First-principles data

When an In-on-Hf substitution in ferroelectric orthorhombic HfO2 (charge 0, spin 1/2, about C1 symmetry, nucleus: Hf with 7 O at 2.09 to 2.24 Å, 3.54 Å from the atom with the most spin) is calculated with HSE06 (remark: a lower, rearranged state exists; the electron may be partly the host's own), the spin density integrated over the atom's Voronoi cell is -0.005 electrons and the atomic d spin population ρd (PAW sphere) is -0.005 electrons.